Calculated properties

DFT-r2SCAN run on Pb₂Eu₂O₇ pyrochlore finished: formation energy = -2.04 eV atom⁻¹
DFT-r2SCAN run on Y₂HfO₅ [Pnma, No. 62] finished: formation energy = -3.80 eV atom⁻¹
r2SCAN+rVV10 run on Ba₄Sb₃ [I4̄3d, No. 220] finished: formation energy = -1.28 eV atom⁻¹
DFT-r2SCAN run on Y₂TiPt₃Al₄ [P4̄m2, No. 115] finished: formation energy = -1.00 eV atom⁻¹
DFT-r2SCAN run on Mn₂Au₃Al₃ [P6₃/mcm, No. 193] finished: formation energy = -0.36 eV atom⁻¹
r2SCAN+rVV10 run on Pu₂SbTe [P4/mmm, No. 123] finished: formation energy = -1.25 eV atom⁻¹
DFT-r2SCAN run on Ca2Ir3Al9 [Cmcm] finished: formation energy = -0.81 eV atom⁻¹
DFT-r2SCAN run on MnRh₄CuGa₂ [P4/mmm, No. 123] finished: formation energy = -0.55 eV atom⁻¹